Relaxed structures from a DFT study of N on C's site next to a vacancy of C in C (Fd-3m)

They can include metastable forms, forms that only their symmetry keeps from distorting, and reference structures, such as a clean host or a free molecule. Many lattices were held, and may come from another functional. Learned potentials proposed many of the starting structures, and made any amorphous part.

A supercell with the defect (94 C and 1 N atoms, charge -2, net moment 1 μB), relaxed in r2SCAN:
95
Lattice="-7.1196 3.5598 3.5598 -7.1196 -5.3397 1.7799 0 1.7799 8.8994" pbc="T T T"
C -2.221 -0.454 1.328
C -4.013 -2.215 1.357
C -4.871 0.431 2.245
C -1.344 0.437 2.22
C -4.922 -3.091 2.253
C -3.141 -1.31 2.25
C -7.576 -4.022 3.12
C -5.864 -2.276 3.08
C -7.558 -0.447 3.118
C -3.945 -0.374 3.071
C -5.778 1.326 3.116
C -2.208 1.348 3.121
C -10.233 -3.112 4.008
C -6.676 -3.107 3.983
C -8.453 -1.331 4.009
C -6.671 0.436 4.013
C -3.122 0.44 3.978
C -8.458 2.23 4
C -4.897 2.22 4.005
C -11.124 -2.222 4.898
C -7.555 -2.219 4.893
C -2.235 -0.454 4.882
C -9.348 -0.44 4.899
C -5.843 -0.397 4.925
C -7.576 1.343 4.891
C -4.001 1.325 4.885
C -5.783 3.114 4.893
C -8.444 -3.101 5.777
C -13.797 -1.338 5.782
C -10.241 -1.323 5.794
C -6.662 -1.32 5.763
C -4.904 0.425 5.758
C -1.34 0.436 5.78
C -8.467 0.45 5.793
C -6.677 2.224 5.784
C -3.12 2.22 5.779
C -7.56 -4.003 6.668
C -9.343 -2.223 6.674
C -5.767 -2.215 6.653
C -4.011 -0.461 6.653
C -11.136 -0.424 6.689
C -7.57 -0.447 6.678
C -9.361 1.347 6.687
C -5.779 1.335 6.674
C -2.224 1.329 6.668
C -7.561 3.117 6.672
C -6.665 -3.117 7.553
C -12.018 -1.331 7.564
C -8.456 -1.338 7.566
C -4.896 -1.335 7.559
C -6.676 0.443 7.564
C -3.119 0.435 7.555
C -10.243 0.453 7.6
C -8.457 2.226 7.565
C -4.898 2.223 7.565
C -6.668 4.011 7.562
C -7.556 -2.229 8.446
C -12.892 -0.43 8.442
C -11.123 -2.227 8.453
C -9.338 -0.455 8.453
C -5.782 -0.446 8.454
N -11.044 1.263 8.527
C -7.561 1.334 8.456
C -4.006 1.33 8.452
C -5.78 3.115 8.456
C -8.452 -3.12 9.339
C -10.235 -1.341 9.345
C -6.675 -1.338 9.344
C -8.457 0.438 9.342
C -11.975 0.453 9.333
C -10.237 2.186 9.336
C -3.118 2.221 9.344
C -4.898 0.443 9.355
C -6.67 2.218 9.352
C -9.343 -2.23 10.232
C -5.778 -2.231 10.23
C -11.123 -0.451 10.238
C -7.571 -0.443 10.226
C -9.331 1.333 10.243
C -7.56 3.111 10.234
C -4.01 3.123 10.228
C -5.776 1.328 10.252
C -12.008 -1.334 11.121
C -8.458 -1.34 11.124
C -10.232 0.444 11.13
C -6.672 0.425 11.141
C -8.45 2.219 11.132
C -6.669 4 11.121
C -12.896 -0.449 12.006
C -9.342 -0.444 12.018
C -11.122 1.336 12.016
C -9.345 3.114 12.014
C -7.556 4.889 12.006
C -12.017 0.442 12.902
C -10.244 2.231 12.915

A supercell with the defect (94 C and 1 N atoms, charge -2, net moment 1 μB), relaxed in HSE06:
95
Lattice="-7.1196 3.5598 3.5598 -7.1196 -5.3397 1.7799 0 1.7799 8.8994" pbc="T T T"
C -2.222 -0.454 1.328
C -4.013 -2.215 1.356
C -6.677 -4.898 2.222
C -3.138 -1.309 2.247
C -4.871 0.435 2.242
C -1.344 0.437 2.22
C -4.922 -3.092 2.251
C -7.577 -4.022 3.12
C -5.867 -2.276 3.08
C -7.558 -0.447 3.117
C -3.943 -0.37 3.069
C -5.778 1.327 3.115
C -2.208 1.349 3.121
C -10.233 -3.112 4.008
C -6.679 -3.11 3.984
C -8.453 -1.331 4.008
C -6.673 0.438 4.011
C -3.12 0.443 3.979
C -8.457 2.23 3.999
C -4.896 2.22 4.005
C -11.124 -2.221 4.898
C -7.555 -2.219 4.893
C -2.236 -0.454 4.882
C -9.348 -0.44 4.899
C -5.845 -0.396 4.926
C -7.576 1.343 4.89
C -4.001 1.326 4.885
C -5.783 3.114 4.892
C -8.444 -3.1 5.778
C -10.241 -1.323 5.794
C -6.665 -1.321 5.765
C -4.903 0.427 5.759
C -1.34 0.436 5.78
C -8.467 0.45 5.793
C -6.677 2.225 5.783
C -3.12 2.221 5.779
C -7.56 -4.003 6.668
C -9.343 -2.222 6.674
C -5.768 -2.215 6.653
C -4.01 -0.461 6.653
C -11.137 -0.424 6.689
C -7.571 -0.448 6.678
C -9.361 1.348 6.687
C -5.779 1.335 6.673
C -2.224 1.33 6.668
C -7.562 3.117 6.671
C -6.665 -3.116 7.553
C -12.018 -1.331 7.564
C -8.456 -1.338 7.566
C -4.896 -1.335 7.559
C -6.676 0.444 7.564
C -3.119 0.435 7.554
C -10.243 0.453 7.602
C -8.457 2.226 7.565
C -4.898 2.224 7.565
C -6.668 4.011 7.561
C -7.556 -2.228 8.446
C -12.893 -0.429 8.442
C -11.124 -2.227 8.453
C -9.338 -0.455 8.452
C -5.783 -0.446 8.454
N -11.039 1.257 8.534
C -7.562 1.334 8.455
C -4.006 1.33 8.452
C -5.781 3.116 8.455
C -8.452 -3.12 9.339
C -10.235 -1.341 9.345
C -6.675 -1.337 9.344
C -8.457 0.438 9.341
C -11.974 0.453 9.333
C -10.237 2.185 9.336
C -3.118 2.221 9.344
C -4.898 0.444 9.355
C -6.67 2.219 9.351
C -9.344 -2.23 10.232
C -5.778 -2.23 10.23
C -11.123 -0.451 10.239
C -7.572 -0.442 10.226
C -9.331 1.334 10.243
C -7.56 3.112 10.234
C -4.011 3.124 10.227
C -5.777 1.329 10.252
C -12.009 -1.334 11.12
C -8.458 -1.339 11.124
C -10.232 0.444 11.129
C -6.674 0.426 11.139
C -8.45 2.22 11.132
C -6.669 4.001 11.121
C -12.896 -0.449 12.006
C -9.342 -0.444 12.018
C -11.123 1.336 12.016
C -9.345 3.114 12.013
C -7.557 4.89 12.005
C -12.017 0.442 12.901
C -10.244 2.231 12.915

A supercell with the defect (94 C and 1 N atoms, charge -2, net moment 1 μB), relaxed in PBEsol:
95
Lattice="-7.1196 3.5598 3.5598 -7.1196 -5.3397 1.7799 0 1.7799 8.8994" pbc="T T T"
C -2.221 -0.453 1.329
C -4.013 -2.217 1.356
C -4.875 0.432 2.245
C -1.344 0.437 2.221
C -4.921 -3.094 2.251
C -3.142 -1.313 2.251
C -7.576 -4.022 3.119
C -5.865 -2.282 3.074
C -7.557 -0.447 3.118
C -3.946 -0.373 3.071
C -5.78 1.327 3.116
C -2.209 1.347 3.121
C -10.234 -3.112 4.008
C -6.676 -3.108 3.984
C -8.452 -1.332 4.008
C -6.67 0.437 4.014
C -3.122 0.441 3.982
C -8.458 2.23 4
C -4.897 2.22 4.005
C -11.124 -2.222 4.898
C -7.554 -2.218 4.893
C -2.236 -0.454 4.883
C -9.347 -0.441 4.899
C -5.837 -0.397 4.921
C -7.576 1.343 4.891
C -4.001 1.327 4.887
C -5.783 3.114 4.893
C -8.444 -3.1 5.778
C -13.796 -1.339 5.782
C -10.241 -1.324 5.794
C -6.66 -1.318 5.761
C -8.467 0.45 5.793
C -4.905 0.426 5.758
C -1.34 0.436 5.78
C -6.677 2.224 5.784
C -3.12 2.221 5.779
C -7.56 -4.003 6.668
C -9.343 -2.223 6.674
C -5.768 -2.214 6.652
C -4.011 -0.46 6.653
C -11.136 -0.425 6.688
C -7.57 -0.447 6.677
C -9.361 1.346 6.687
C -5.779 1.336 6.674
C -2.224 1.33 6.668
C -7.561 3.117 6.672
C -6.664 -3.116 7.552
C -12.018 -1.331 7.564
C -8.456 -1.338 7.566
C -4.896 -1.335 7.558
C -6.676 0.444 7.563
C -3.12 0.435 7.554
C -10.243 0.453 7.6
C -8.457 2.226 7.565
C -4.898 2.224 7.566
C -6.668 4.011 7.561
C -7.556 -2.229 8.446
C -12.892 -0.429 8.442
C -11.124 -2.227 8.453
C -9.338 -0.456 8.452
C -5.782 -0.446 8.453
N -11.044 1.263 8.525
C -7.561 1.334 8.455
C -4.006 1.33 8.452
C -5.781 3.116 8.456
C -8.452 -3.12 9.339
C -10.235 -1.34 9.345
C -6.675 -1.338 9.343
C -8.457 0.438 9.341
C -11.975 0.455 9.331
C -10.239 2.186 9.334
C -3.119 2.221 9.345
C -4.899 0.443 9.355
C -6.671 2.219 9.352
C -9.343 -2.23 10.232
C -5.778 -2.233 10.228
C -11.123 -0.45 10.238
C -7.571 -0.443 10.226
C -9.331 1.333 10.242
C -7.56 3.111 10.234
C -4.011 3.123 10.229
C -5.777 1.328 10.252
C -12.009 -1.334 11.121
C -8.458 -1.339 11.125
C -10.232 0.444 11.129
C -6.672 0.426 11.141
C -8.45 2.219 11.132
C -6.669 4.001 11.121
C -12.896 -0.449 12.006
C -9.342 -0.445 12.018
C -11.122 1.336 12.015
C -9.345 3.114 12.014
C -7.557 4.89 12.006
C -12.017 0.441 12.9
C -10.244 2.231 12.915

A supercell with the defect (94 C and 1 N atoms, charge -2, net moment 1 μB), relaxed in RPBE:
95
Lattice="-7.1196 3.5598 3.5598 -7.1196 -5.3397 1.7799 0 1.7799 8.8994" pbc="T T T"
C -2.222 -0.454 1.33
C -4.013 -2.216 1.356
C -4.874 0.432 2.246
C -1.344 0.437 2.221
C -4.921 -3.092 2.253
C -3.142 -1.312 2.252
C -7.576 -4.021 3.12
C -5.862 -2.277 3.08
C -7.557 -0.447 3.118
C -3.95 -0.376 3.076
C -5.779 1.327 3.116
C -2.209 1.347 3.121
C -10.234 -3.113 4.008
C -6.675 -3.108 3.985
C -8.452 -1.332 4.008
C -6.67 0.436 4.013
C -3.122 0.441 3.981
C -8.458 2.23 4
C -4.897 2.22 4.005
C -11.124 -2.222 4.898
C -7.554 -2.219 4.893
C -2.235 -0.454 4.883
C -9.347 -0.441 4.899
C -5.834 -0.401 4.916
C -7.575 1.343 4.891
C -4.001 1.326 4.887
C -5.783 3.113 4.893
C -8.444 -3.101 5.778
C -13.796 -1.338 5.782
C -10.241 -1.324 5.794
C -6.66 -1.319 5.761
C -8.466 0.45 5.793
C -4.904 0.425 5.757
C -1.34 0.436 5.78
C -6.677 2.224 5.783
C -3.119 2.221 5.779
C -7.56 -4.004 6.668
C -9.343 -2.223 6.674
C -5.768 -2.215 6.652
C -4.011 -0.46 6.653
C -11.136 -0.425 6.689
C -7.569 -0.447 6.676
C -9.36 1.346 6.687
C -5.779 1.335 6.673
C -2.224 1.33 6.668
C -7.561 3.117 6.672
C -6.665 -3.116 7.552
C -12.017 -1.331 7.564
C -8.455 -1.338 7.566
C -4.895 -1.335 7.559
C -6.675 0.443 7.563
C -3.12 0.435 7.555
C -10.243 0.452 7.599
C -8.457 2.226 7.565
C -4.897 2.223 7.566
C -6.668 4.011 7.562
C -7.556 -2.229 8.446
C -12.892 -0.43 8.443
C -11.123 -2.227 8.453
C -9.338 -0.455 8.453
C -5.782 -0.446 8.454
N -11.05 1.268 8.519
C -7.561 1.334 8.455
C -4.006 1.329 8.453
C -5.781 3.115 8.456
C -8.452 -3.12 9.339
C -10.235 -1.341 9.345
C -6.675 -1.338 9.344
C -8.457 0.438 9.342
C -11.976 0.454 9.332
C -10.238 2.187 9.335
C -3.118 2.221 9.345
C -4.898 0.443 9.355
C -6.67 2.218 9.352
C -9.343 -2.23 10.233
C -5.778 -2.231 10.229
C -11.123 -0.45 10.238
C -7.57 -0.443 10.227
C -9.332 1.333 10.242
C -7.56 3.111 10.234
C -4.01 3.122 10.229
C -5.777 1.328 10.252
C -12.009 -1.334 11.121
C -8.458 -1.339 11.125
C -10.232 0.444 11.129
C -6.671 0.426 11.142
C -8.45 2.219 11.132
C -6.669 4 11.121
C -12.896 -0.449 12.006
C -9.342 -0.445 12.018
C -11.122 1.336 12.016
C -9.345 3.114 12.014
C -7.557 4.89 12.006
C -12.017 0.441 12.901
C -10.244 2.231 12.915
